[PBEsol] hydroxylated α-cristobalite SiO2(101) (single silanols, 4.9 OH/nm²), band of the umbrella of CH3 bonded to In (2 modes per cell) at the reacting site after the step Hf-O-H* + InMe3 → Hf-O-InMe2* + CH4 (earlier: HfCl4 binds at O-H and loses Cl as HCl, then H2O replaces the grafted group's Cl with OH, releasing HCl (three times)), A_cell = 1.6 nm² (remark: such values missed their lab check in r2SCAN+rVV10; noisy force constants; the product may have lower forms): intensity-weighted centroid of the harmonic frequencies = 1137 cm^-1
[r²SCAN+rVV10] Si(100)-(2×1), with one H on each dimer atom, band of the bend of SiH bonded to three Si (4 modes per cell) at the reacting site after the step Si-H* + Hf(NEt2)4 → Si-Hf(NEt2)3* + HNEt2, 1.2 nm² cell (remark: the product may have lower forms): intensity-weighted centroid of the harmonic frequencies = 646 cm^-1, harmonic wavenumber after deuteration (H → D) = 474 cm^-1
[r²SCAN+rVV10] β-Si3N4(10-10) with 4.5 NH2/nm² and 4.5 NH/nm², band of the Si-N stretch of NH2 bonded to Hf and Si (mixed with the rock of NH2 bonded to Hf and Si; one mode per cell) at the reacting site after the step N-H* + HfCl4 → N-HfCl3* + HCl, A_cell = 1.3 nm² (remark: such values missed their lab check in r2SCAN+rVV10; the product may have lower forms): harmonic frequency ω = 716 cm^-1
[r2SCAN] InGaZnO4 (P2/m), Sn on Ga's site next to interstitial O, Ga and Zn ordered in rows, charge -1, Cs symmetry, further mode above the host's phonon bands: the only one calculated, largest on an O with 1 Ga, 1 Sn and 1 Zn as neighbours (remark: the defect has a further local mode, which wasn't calculated): harmonic frequency ω = 822 cm^-1